DFT results

Within DFT-r2SCAN, ThSc₃Ru₄ [R3̄m, #166] is found to have an optical absorption per unit volume of a small spherical particle in water between 400 and 700 nm of 12 μm²/μm³ and an optical absorption per unit volume of a small spherical particle in water between 700 and 1350 nm of 4.3 μm²/μm³.
Within DFT-r2SCAN, Ag7Ga2Al2 [Imm2] is found to have an optical absorption per unit volume of a small spherical particle in water between 400 and 700 nm of 16 μm²/μm³ and an optical absorption per unit volume of a small spherical particle in water between 700 and 1350 nm of 3.7 μm²/μm³.
Ca3LaY2Te6 [C2/m] was studied in r2SCAN+rVV10, where its optical absorption per unit volume of a small spherical particle in water between 400 and 700 nm equals 7.1 μm²/μm³ and its optical absorption per unit volume of a small spherical particle in water between 700 and 1350 nm equals 24 μm²/μm³.
Within DFT-r2SCAN, SrPdAl₃ [Cmcm, #63] is found to have an optical absorption per unit volume of a small spherical particle in water between 400 and 700 nm of 21 μm²/μm³ and an optical absorption per unit volume of a small spherical particle in water between 700 and 1350 nm of 4.9 μm²/μm³.